DFT results

According to r²SCAN+rVV10, LaKSe2 [No. 166] has a formation enthalpy of -2.10 eV atom⁻¹.

At the DFT-r2SCAN level, AuAgGd [No. 44] shows a crystallographic density D_x of 11.62 g cm⁻³, a cohesive energy (E_coh) of 3.99 eV atom⁻¹ and a DOS at E_F of 0.62 per eV per atom.